First-principles data

crystal	symmetry	case	functional	remark	result
wurtzite gallium nitride	-	Mn–vacancy defect pair (Mn(Ga)–v(N)), charge -1, spin 2, about C1 symmetry, nucleus: Mn with 3 N at 2.10 to 2.14 Å, part of the defect and with the most spin	HSE06	may be spin-contaminated	atomic spin population (Voronoi partitioning) 4.295 electrons; s-projected spin magnetization within the atom's PAW sphere 0.030 electrons; spin-up minus spin-down p occupation in the atom's PAW sphere 0.052 electrons; Nd↑ − Nd↓ in the atom's PAW sphere 4.074 electrons
alpha-quartz silica	P3₂21	P–Zr defect pair (P(Si)–Zr(Si)), charge 0, spin 1/2, about C1 symmetry, nucleus: P with 4 O at 1.58 to 1.73 Å, part of the defect and with the most spin	DD-PBE0 on HSE06 geometries	this charge is never the stable one	atomic spin population (Voronoi partitioning) 0.565 electrons
baddeleyite-type hafnium oxide	-	S–vacancy defect pair (S(O)–v(O)), charge +1, spin 1/2, on the O site with 3 Hf at a mean 2.08 Å and the O site with 3 Hf at a mean 2.08 Å, about C1 symmetry, nucleus: Hf with 7 O at 2.04 to 2.24 Å, 3.47 Å from the atom with the most spin	DD-PBE0 on HSE06 geometries	-	atomic spin population (Voronoi partitioning) 0.004 electrons
4H-silicon carbide	-	Sc–Sc defect pair (Sc(Si)–Sc(Si)), 4H polytype, charge -1, spin 1/2, on the quasi-cubic site of Si and the quasi-cubic site of Si, about C1 symmetry, nucleus: C with 4 Si at 1.89 to 1.92 Å, 3.02 Å from the atom with the most spin	r2SCAN on HSE06 geometries	-	atomic spin population (Voronoi partitioning) 0.033 electrons